Computed values

wolfram [Im-3m, #229], ordered substitutional alloy with Mg occupying 1/16 of the W sites, W15Mg (Pm-3m), neutral cell, [100] uniaxial tension with lateral and shear stresses relaxed by DFT (PBEsol) (remark: not checked against measurements; earlier instabilities weren't tested) -> ideal tensile strength (first peak of the true stress) 26.0 GPa, engineering tensile strain at the peak stress 15 %, change in the ideal tensile strength from the pure host's -13.0 %
gallium monoarsenide [F-43m, #216], ordered substitutional alloy with N occupying 1/8 of the As sites, Ga8As7N (F-43m), uncharged cell, stretched in the [111] direction with all other strains free to relax by RPBE (remark: not checked against measurements; the structure may change to another form before the highest stress; earlier instabilities weren't tested; the guest probably rearranges at a first, lower peak) -> ideal tensile strength (a later, higher peak of the true stress) 7.33 GPa
Σ = 5 (210) symmetric tilt boundary about [001] in fcc copper decorated with substitutional tungsten, one W atom per 0.14 nm² of GB area, tension normal to the GB at 0 K, lateral lattice parameters fixed, 30-site bicrystal, minimum width 3.6 Å, GB spacing 12 Å by DFT (PBEsol) (remark: not checked against measurements; usually a few % past an instability) -> ideal tensile strength (the highest normal stress) 23.0 GPa
indium monophosphide [F-43m, #216], ordered substitutional alloy with C occupying 1/8 of the In sites, In7CP8 (R3m), uncharged cell, stretched in the [111] direction with all other strains free to relax by r2SCAN meta-GGA (remark: not checked against measurements; the cell distorts with no load, and only one orientation of that was followed; earlier instabilities weren't tested) -> ideal tensile strength (first peak of the true stress) 10.0 GPa, engineering tensile strain at the peak stress 16.7 %, change in the ideal tensile strength from the pure host's -20.3 %
defect-free single crystal of face-centered cubic Ir, pulled normal to (210) at 0 K with the lateral lattice held and no shear, in its smallest cell, which allows no slip by RPBE (remark: not checked against measurements) -> ideal tensile strength (the highest normal stress) 42.5 GPa
titanium(III) nitride [Fm-3m, #225], ordered substitutional alloy with Zr occupying 1/8 of the Ti sites, neutral Ti7ZrN8 cell of symmetry Fm-3m, in tension along [100], other stresses relaxed by r2SCAN meta-GGA (remark: not checked against measurements; earlier instabilities weren't tested; the pure host has one before its peak) -> ideal tensile strength (first peak of the true stress) 32.6 GPa, engineering tensile strain at the peak stress 15 %, change in the ideal tensile strength from the pure host's -4.2 %
boron monoarsenide [F-43m, #216], constant hydrostatic P = 4 GPa, tension ∥ [100], other σ_ij relaxed, σ and ε referenced to the state under P alone by HSE06 on r²SCAN geometries (remark: not checked against measurements) -> ideal tensile strength (estimated at r2SCAN's peak strain) 60.8 GPa
elemental ruthenium [P63/mmc, #194], ordered substitutional alloy with Ag occupying 1/16 of the Ru sites, Ru15Ag (P-6m2), uncharged cell, stretched in the [0001] direction with all other strains free to relax by RPBE (remark: not checked against measurements; earlier instabilities weren't tested; the pure host has one before its peak) -> ideal tensile strength (first peak of the true stress) 28.3 GPa, engineering tensile strain at the peak stress 15 %, change in the ideal tensile strength from the pure host's -28.9 %
gallium mononitride [P63mc, #186], ordered substitutional alloy with Mg occupying 1/8 of the Ga sites, wurtzite, charge-neutral Ga7MgN8 supercell, space group P3m1, uniaxial tension along [0001], other stress components relaxed by HSE06 on r²SCAN geometries (remark: not checked against measurements; earlier instabilities weren't tested) -> ideal tensile strength (estimated at r2SCAN's peak strain) 33.0 GPa
scandium(III) nitride [Fm-3m, #225], tensile loading in the [111] direction, uniaxial stress state by RPBE (remark: the same calculation in r2SCAN missed its lab check; in r2SCAN an instability sets in before the peak) -> ideal tensile strength (first peak of the true stress) 78.5 GPa
zirconium(III) nitride [Fm-3m, #225], [100] tensile test under a steady hydrostatic tensile preload of 2 GPa, otherwise free to deform, stress and strain zeroed after preloading by RPBE (remark: not checked against measurements; in r2SCAN an instability sets in before the peak) -> ideal tensile strength (first peak of the true stress) 23.9 GPa, engineering tensile strain at the peak stress 12.5 %
cobalt metal [P63/mmc, #194], tensile loading in the [0001] direction, uniaxial stress state by DFT (PBEsol) (remark: this method missed its lab check; in PBEsol an instability sets in before the peak) -> ideal tensile strength (first peak of the true stress) 40.8 GPa, ratio of the ideal strength to the Young's modulus 0.099
zinc monoselenide [F-43m, #216], tensile loading in the [111] direction, uniaxial stress state by r2SCAN meta-GGA (remark: this method missed its lab check) -> ideal tensile strength (first peak of the true stress) 10.3 GPa, ratio of the ideal strength to the Young's modulus 0.101
MgAl2O4 [Fd-3m], spinel structure, in tension along [111], other stresses relaxed by r2SCAN meta-GGA (remark: this method missed its lab check) -> ideal tensile strength (first peak of the true stress) 46.2 GPa, ratio of the ideal strength to the Young's modulus 0.124
germanium [Fd-3m, #227], ordered substitutional alloy with Bi occupying 1/16 of the Ge sites, Ge15Bi (F-43m), uncharged cell, stretched in the [111] direction with all other strains free to relax by r2SCAN meta-GGA (remark: not checked against measurements; the structure may change to another form before the highest stress; earlier instabilities weren't tested) -> ideal tensile strength (first peak of the true stress) 11.2 GPa, engineering tensile strain at the peak stress 17.5 %, change in the ideal tensile strength from the pure host's -22.9 %
carborundum [F-43m, #216], constant hydrostatic P = 8 GPa, tension ∥ [100], other σ_ij relaxed, σ and ε referenced to the state under P alone by HSE06 on r²SCAN geometries (remark: not checked against measurements) -> ideal tensile strength (estimated at r2SCAN's peak strain) 118.1 GPa
aluminum monophosphide [F-43m, #216], tensile loading in the [100] direction, uniaxial stress state by DFT (PBEsol) (remark: the same calculation in r2SCAN missed its lab check; in r2SCAN an instability sets in before the peak) -> ideal tensile strength (first peak of the true stress) 29.9 GPa
aluminium arsenide [F-43m, #216], tensile loading in the [210] direction, uniaxial stress state by HSE06 on r²SCAN geometries (remark: the same calculation in r2SCAN missed its lab check) -> ideal tensile strength (estimated at r2SCAN's peak strain) 18.0 GPa
tantalum(III) nitride [P-6m2, #187], WC-type phase, stretched in the [2-1-13] direction under uniaxial stress conditions by RPBE (remark: the same calculation in r2SCAN missed its lab check; in r2SCAN an instability sets in before the peak) -> ideal tensile strength (first peak of the true stress) 42.2 GPa
silicon(IV) oxide [P41212, #92], low-cristobalite structure, pulled along [110], all other stress components zero by HSE06 on r²SCAN geometries (remark: the same calculation in r2SCAN missed its lab check; the structure may change to another form before the highest stress; in r2SCAN an instability sets in before the peak) -> ideal tensile strength (estimated at r2SCAN's peak strain) 69.8 GPa